Calculated properties

Task: estimate the HISS result for C replacing O, with added H, close to the interface of the a-SiO2/a-InGaZnO4 heterostructure, model no. 2 (distance from interface 2 into the amorphous InGaZnO4: 3.4 Å) (remark: one site in one model; the glass itself may hold the carrier; the passivant doesn't stay bonded at the defect; includes a wider rearrangement of the stack; an unsure charge correction; the same calculation in HSE06 missed its lab check).
Answer: (+7/-1) charge transition level above the VBM of amorphous InGaZnO4 2.99 eV